Relaxed structures from a DFT study of the reaction WCl4* → WCl3* + Cl* (further dissociation; following WCl5 → WCl4* + Cl*; the grafted W is bonded to four Ta of the surface) on bare Ta(110)

They can include metastable forms and reference structures, such as a clean host or a free molecule. Learned potentials proposed many of the starting structures, and made any amorphous part.

A slab (Cl5Ta64W), relaxed in r2SCAN+rVV10 with the first 32 atoms held:
70
Lattice="11.4097 0 0 -3.8032 10.7572 0 0 0 25" pbc="T T F"
Ta 0.951 1.345 6
Ta 3.803 1.345 6
Ta 6.656 1.345 6
Ta 9.508 1.345 6
Ta 0 4.034 6
Ta 2.852 4.034 6
Ta 5.705 4.034 6
Ta 8.557 4.034 6
Ta -0.951 6.723 6
Ta 1.902 6.723 6
Ta 4.754 6.723 6
Ta 7.606 6.723 6
Ta -1.902 9.412 6
Ta 0.951 9.412 6
Ta 3.803 9.412 6
Ta 6.656 9.412 6
Ta 0 0 8.329
Ta 2.852 0 8.329
Ta 5.705 0 8.329
Ta 8.557 0 8.329
Ta -0.951 2.689 8.329
Ta 1.902 2.689 8.329
Ta 4.754 2.689 8.329
Ta 7.606 2.689 8.329
Ta -1.902 5.379 8.329
Ta 0.951 5.379 8.329
Ta 3.803 5.379 8.329
Ta 6.656 5.379 8.329
Ta -2.852 8.068 8.329
Ta 0 8.068 8.329
Ta 2.852 8.068 8.329
Ta 5.705 8.068 8.329
Ta 0.952 1.341 10.609
Ta 9.512 1.353 10.607
Ta -0.007 4.046 10.607
Ta 8.555 4.049 10.632
Ta -0.97 6.727 10.629
Ta 1.891 6.718 10.636
Ta 4.762 6.716 10.646
Ta 7.599 6.73 10.644
Ta -1.903 9.413 10.648
Ta 3.798 9.409 10.63
Ta 3.806 1.343 10.661
Ta 6.653 1.362 10.659
Ta 2.849 4.023 10.679
Ta 5.698 4.034 10.651
Ta 0.934 9.407 10.661
Ta 6.671 9.416 10.674
Ta 10.438 2.742 12.806
Ta 0.079 0.048 12.927
Ta 2.797 0.026 12.908
Ta 8.621 0.096 12.886
Ta 1.846 2.606 12.945
Ta 4.73 2.709 12.879
Ta 7.603 2.755 12.927
Ta 6.711 5.34 12.9
Ta -1.906 5.407 12.905
Ta 0.856 5.382 12.893
Ta -2.815 8.04 12.893
Ta -0.064 8.027 12.936
Ta 2.789 7.998 12.896
Ta 5.704 0.006 12.984
Ta 3.856 5.356 12.958
Ta 5.707 8.036 13.008
Cl 2.348 4.313 14.754
W 3.776 9.461 14.803
Cl 1.273 9.149 14.943
Cl 6.278 9.736 14.928
Cl 7.037 1.13 14.956
Cl 4.345 7.062 15.011

A slab (Cl5Ta64W), relaxed in r2SCAN+rVV10 with the first 32 atoms held:
70
Lattice="11.4097 0 0 -3.8032 10.7572 0 0 0 25" pbc="T T F"
Ta 0.951 1.345 6
Ta 3.803 1.345 6
Ta 6.656 1.345 6
Ta 9.508 1.345 6
Ta 0 4.034 6
Ta 2.852 4.034 6
Ta 5.705 4.034 6
Ta 8.557 4.034 6
Ta -0.951 6.723 6
Ta 1.902 6.723 6
Ta 4.754 6.723 6
Ta 7.606 6.723 6
Ta -1.902 9.412 6
Ta 0.951 9.412 6
Ta 3.803 9.412 6
Ta 6.656 9.412 6
Ta 0 0 8.329
Ta 2.852 0 8.329
Ta 5.705 0 8.329
Ta 8.557 0 8.329
Ta -0.951 2.689 8.329
Ta 1.902 2.689 8.329
Ta 4.754 2.689 8.329
Ta 7.606 2.689 8.329
Ta -1.902 5.379 8.329
Ta 0.951 5.379 8.329
Ta 3.803 5.379 8.329
Ta 6.656 5.379 8.329
Ta -2.852 8.068 8.329
Ta 0 8.068 8.329
Ta 2.852 8.068 8.329
Ta 5.705 8.068 8.329
Ta 0.944 1.345 10.618
Ta 3.79 1.367 10.643
Ta 9.536 1.374 10.564
Ta -0.009 4.043 10.62
Ta 5.696 4.038 10.636
Ta -0.958 6.722 10.637
Ta 7.604 6.706 10.631
Ta -1.907 9.411 10.641
Ta 3.788 9.403 10.611
Ta 6.648 1.351 10.655
Ta 2.841 4.03 10.673
Ta 8.544 4.031 10.656
Ta 1.877 6.718 10.653
Ta 4.765 6.736 10.668
Ta 0.928 9.419 10.694
Ta 6.666 9.409 10.691
Ta 8.654 0.153 12.727
Ta 2.755 0.094 12.87
Ta 4.731 2.724 12.857
Ta 7.533 2.709 12.931
Ta 10.415 2.728 12.859
Ta 6.723 5.316 12.869
Ta -1.879 5.391 12.912
Ta 0.871 5.373 12.931
Ta -2.818 7.985 12.886
Ta 2.773 8.003 12.859
Ta 5.738 0.013 13.04
Ta 0.07 0.062 12.986
Ta 1.807 2.638 12.95
Ta 3.861 5.359 12.993
Ta -0.076 8.02 12.973
Ta 5.695 8.092 13.052
W 3.767 9.658 14.604
Cl 2.377 4.265 14.782
Cl 7.418 9.094 14.827
Cl 0.182 9.774 14.791
Cl 4.284 7.005 14.906
Cl 3.702 10.096 16.858

A slab (Cl5Ta64W), relaxed in r2SCAN+rVV10 with the first 32 atoms held:
70
Lattice="11.4097 0 0 -3.8032 10.7572 0 0 0 25" pbc="T T F"
Ta 0.951 1.345 6
Ta 3.803 1.345 6
Ta 6.656 1.345 6
Ta 9.508 1.345 6
Ta 0 4.034 6
Ta 2.852 4.034 6
Ta 5.705 4.034 6
Ta 8.557 4.034 6
Ta -0.951 6.723 6
Ta 1.902 6.723 6
Ta 4.754 6.723 6
Ta 7.606 6.723 6
Ta -1.902 9.412 6
Ta 0.951 9.412 6
Ta 3.803 9.412 6
Ta 6.656 9.412 6
Ta 0 0 8.329
Ta 2.852 0 8.329
Ta 5.705 0 8.329
Ta 8.557 0 8.329
Ta -0.951 2.689 8.329
Ta 1.902 2.689 8.329
Ta 4.754 2.689 8.329
Ta 7.606 2.689 8.329
Ta -1.902 5.379 8.329
Ta 0.951 5.379 8.329
Ta 3.803 5.379 8.329
Ta 6.656 5.379 8.329
Ta -2.852 8.068 8.329
Ta 0 8.068 8.329
Ta 2.852 8.068 8.329
Ta 5.705 8.068 8.329
Ta 0.954 1.343 10.606
Ta 6.68 1.36 10.608
Ta 9.515 1.353 10.618
Ta -0.003 4.018 10.617
Ta 2.839 4.015 10.618
Ta 5.71 4.026 10.639
Ta 8.569 4.018 10.641
Ta -0.948 6.693 10.609
Ta 4.776 6.716 10.628
Ta -1.891 9.407 10.637
Ta 6.673 9.426 10.634
Ta 3.813 1.337 10.655
Ta 1.906 6.738 10.701
Ta 7.622 6.724 10.683
Ta 0.958 9.408 10.683
Ta 3.795 9.409 10.704
Ta 3.765 5.236 12.835
Ta 0.06 0.049 12.881
Ta 5.722 0.147 12.892
Ta 8.555 0.078 12.939
Ta 1.899 2.603 12.869
Ta 7.667 2.631 12.884
Ta -0.925 2.68 12.876
Ta 4.801 2.681 12.908
Ta -1.788 5.3 12.905
Ta 0.907 5.311 12.945
Ta -0.081 8.005 12.859
Ta 5.815 8.151 12.85
Ta -0.982 10.747 12.909
Ta 6.62 5.363 13.024
Ta -2.791 8.103 12.968
Ta 2.885 8.053 13.14
W 4.932 6.535 14.68
Cl 1.059 9.339 14.692
Cl 8.375 6.346 14.799
Cl 2.263 6.168 14.885
Cl 4.467 9.251 14.886
Cl 5.423 6.178 16.905

A slab (Cl5Ta64W), relaxed in r2SCAN+rVV10 with the first 32 atoms held:
70
Lattice="11.4097 0 0 -3.8032 10.7572 0 0 0 22.5" pbc="T T F"
Ta 0.951 1.345 6
Ta 3.803 1.345 6
Ta 6.656 1.345 6
Ta 9.508 1.345 6
Ta 0 4.034 6
Ta 2.852 4.034 6
Ta 5.705 4.034 6
Ta 8.557 4.034 6
Ta -0.951 6.723 6
Ta 1.902 6.723 6
Ta 4.754 6.723 6
Ta 7.606 6.723 6
Ta -1.902 9.412 6
Ta 0.951 9.412 6
Ta 3.803 9.412 6
Ta 6.656 9.412 6
Ta 0 0 8.329
Ta 2.852 0 8.329
Ta 5.705 0 8.329
Ta 8.557 0 8.329
Ta -0.951 2.689 8.329
Ta 1.902 2.689 8.329
Ta 4.754 2.689 8.329
Ta 7.606 2.689 8.329
Ta -1.902 5.379 8.329
Ta 0.951 5.379 8.329
Ta 3.803 5.379 8.329
Ta 6.656 5.379 8.329
Ta -2.852 8.068 8.329
Ta 0 8.068 8.329
Ta 2.852 8.068 8.329
Ta 5.705 8.068 8.329
Ta 0.952 1.34 10.608
Ta 9.513 1.352 10.607
Ta -0.006 4.046 10.607
Ta 8.557 4.049 10.634
Ta -0.969 6.727 10.63
Ta 1.892 6.718 10.637
Ta 4.763 6.717 10.645
Ta 7.599 6.729 10.644
Ta -1.903 9.413 10.647
Ta 3.798 9.409 10.63
Ta 3.807 1.342 10.662
Ta 6.654 1.361 10.66
Ta 2.85 4.023 10.678
Ta 5.699 4.034 10.651
Ta 0.934 9.406 10.661
Ta 6.671 9.416 10.674
Ta -0.969 2.741 12.807
Ta 0.077 0.046 12.928
Ta 2.799 0.024 12.908
Ta 8.62 0.096 12.885
Ta 1.846 2.605 12.943
Ta 4.73 2.71 12.881
Ta 7.604 2.755 12.928
Ta 6.713 5.339 12.899
Ta -1.902 5.407 12.906
Ta 0.86 5.38 12.893
Ta -2.813 8.04 12.89
Ta -0.063 8.024 12.937
Ta 2.789 8 12.896
Ta 5.704 0.008 12.983
Ta 3.858 5.358 12.958
Ta 5.708 8.036 13.008
Cl 2.36 4.305 14.754
W 3.773 9.465 14.804
Cl 1.269 9.153 14.943
Cl 6.275 9.738 14.928
Cl 7.032 1.133 14.957
Cl 4.343 7.065 15.01

A slab (Cl5Ta64W), relaxed in r2SCAN+rVV10 with the first 32 atoms held:
70
Lattice="11.4097 0 0 -3.8032 10.7572 0 0 0 22.5" pbc="T T F"
Ta 0.951 1.345 6
Ta 3.803 1.345 6
Ta 6.656 1.345 6
Ta 9.508 1.345 6
Ta 0 4.034 6
Ta 2.852 4.034 6
Ta 5.705 4.034 6
Ta 8.557 4.034 6
Ta -0.951 6.723 6
Ta 1.902 6.723 6
Ta 4.754 6.723 6
Ta 7.606 6.723 6
Ta -1.902 9.412 6
Ta 0.951 9.412 6
Ta 3.803 9.412 6
Ta 6.656 9.412 6
Ta 0 0 8.329
Ta 2.852 0 8.329
Ta 5.705 0 8.329
Ta 8.557 0 8.329
Ta -0.951 2.689 8.329
Ta 1.902 2.689 8.329
Ta 4.754 2.689 8.329
Ta 7.606 2.689 8.329
Ta -1.902 5.379 8.329
Ta 0.951 5.379 8.329
Ta 3.803 5.379 8.329
Ta 6.656 5.379 8.329
Ta -2.852 8.068 8.329
Ta 0 8.068 8.329
Ta 2.852 8.068 8.329
Ta 5.705 8.068 8.329
Ta 0.955 1.344 10.598
Ta 9.517 1.351 10.623
Ta 0.012 4.037 10.616
Ta 5.707 4.02 10.642
Ta 8.572 4.051 10.644
Ta -0.959 6.722 10.63
Ta 1.895 6.693 10.612
Ta 4.764 6.697 10.598
Ta -1.901 9.415 10.638
Ta 3.81 9.416 10.596
Ta 3.812 1.348 10.669
Ta 6.654 1.356 10.679
Ta 2.86 4.024 10.677
Ta 7.607 6.731 10.696
Ta 0.934 9.414 10.664
Ta 6.674 9.413 10.67
Ta -0.92 2.731 12.828
Ta 2.808 7.975 12.805
Ta 0.082 0.049 12.93
Ta 2.802 0.016 12.898
Ta 8.617 0.063 12.898
Ta 1.857 2.596 12.947
Ta 4.729 2.731 12.893
Ta 7.601 2.732 12.911
Ta 0.93 5.334 12.911
Ta -1.83 5.395 12.925
Ta -0.053 8.026 12.915
Ta 5.693 0.019 13.007
Ta 6.667 5.31 12.964
Ta 3.895 5.432 12.957
Ta 5.591 8.029 12.955
Ta -2.772 8.097 12.972
Cl 2.565 4.231 14.748
W 3.938 9.217 14.707
Cl 8.057 6.396 14.803
Cl 7.136 1.134 14.91
Cl 1.425 9.029 14.883
Cl 6.438 9.621 14.887

A slab (Cl5Ta64W), relaxed in r2SCAN+rVV10 with the first 32 atoms held:
70
Lattice="11.4097 0 0 -3.8032 10.7572 0 0 0 22.5" pbc="T T F"
Ta 0.951 1.345 6
Ta 3.803 1.345 6
Ta 6.656 1.345 6
Ta 9.508 1.345 6
Ta 0 4.034 6
Ta 2.852 4.034 6
Ta 5.705 4.034 6
Ta 8.557 4.034 6
Ta -0.951 6.723 6
Ta 1.902 6.723 6
Ta 4.754 6.723 6
Ta 7.606 6.723 6
Ta -1.902 9.412 6
Ta 0.951 9.412 6
Ta 3.803 9.412 6
Ta 6.656 9.412 6
Ta 0 0 8.329
Ta 2.852 0 8.329
Ta 5.705 0 8.329
Ta 8.557 0 8.329
Ta -0.951 2.689 8.329
Ta 1.902 2.689 8.329
Ta 4.754 2.689 8.329
Ta 7.606 2.689 8.329
Ta -1.902 5.379 8.329
Ta 0.951 5.379 8.329
Ta 3.803 5.379 8.329
Ta 6.656 5.379 8.329
Ta -2.852 8.068 8.329
Ta 0 8.068 8.329
Ta 2.852 8.068 8.329
Ta 5.705 8.068 8.329
Ta 0.936 1.342 10.617
Ta 3.784 1.361 10.647
Ta 9.53 1.38 10.584
Ta -0.001 4.042 10.623
Ta 8.562 4.029 10.643
Ta -0.949 6.723 10.64
Ta 1.869 6.688 10.595
Ta 7.631 6.71 10.628
Ta -1.902 9.409 10.638
Ta 3.805 9.412 10.565
Ta 6.65 1.344 10.697
Ta 2.841 4.043 10.68
Ta 5.698 4.035 10.65
Ta 4.767 6.733 10.671
Ta 0.951 9.419 10.693
Ta 6.655 9.407 10.692
Ta 2.793 7.991 12.748
Ta 8.607 0.074 12.765
Ta 2.741 0.088 12.869
Ta 10.437 2.704 12.862
Ta 4.637 2.756 12.862
Ta 6.792 5.317 12.876
Ta -1.842 5.354 12.91
Ta 0.919 5.403 12.935
Ta -2.752 7.964 12.868
Ta 0.043 0.032 12.974
Ta 1.794 2.651 12.953
Ta 7.601 2.728 12.973
Ta 3.85 5.403 13.032
Ta -0.046 8.043 12.985
Ta 5.673 8.081 13.096
Ta 1.935 10.73 13.089
W 3.797 9.392 14.539
Cl 6.004 1.959 14.834
Cl 2.414 4.274 14.809
Cl 7.449 9.037 14.821
Cl 0.161 9.805 14.835
Cl 5.476 6.132 14.883
